Simulation summary

Crystal & Space group & Case & Functional & Remark & Result \\
\hline
In5AlAs4Sb2 & P1 & neutral As-on-In antisite (site 1 of 5), 24-atom cell, from the pure elements & r2SCAN+SOC & doubtful: it includes the strain energy of another functional's geometry & formation energy 1.93 eV \\
NpCuPO & P4/nmm & (100) facet, 5.6 Å film & PBEsol & - & work function 3.94 eV \\
HgZn3SeTe3 & Amm2 & Al-for-Zn substitution (next to 1 Se and 3 Te), 1 in 12 & MACE-MPA-0+D3(BJ) (machine-learned potential) & - & substitution energy 0.31 eV \\
NbWV2S5Te3 & Pm & - & r2SCAN+D3(BJ) & - & reflectance at 589 nm 40.13 %; refractive index at 589 nm 3.777; extinction coefficient at 589 nm 1.554; refractive index at 193 nm 1.521; extinction coefficient at 193 nm 1.821 \\
Cs2GeSe4 & C2/m & Rb-for-Cs substitution (site 2 of 2), 1 in 12 & B3LYP & - & calculated widest gap near the Fermi level 2.979 eV; calculated gap between filled and empty levels 2.979 eV \\
LiYW2O8 & P2/c & - & DD-r2SCANH & - & calculated widest gap near the Fermi level 6.239 eV; calculated gap between filled and empty levels 6.239 eV \\
CdFeGe2O6 & C2/c & - & PBEsol & - & formation energy -1.47 eV per atom \\
ZrTa5Ru6 & P2/m & (001) surface, 6.8 Å film & r2SCAN+SOC & - & work function 4.71 eV \\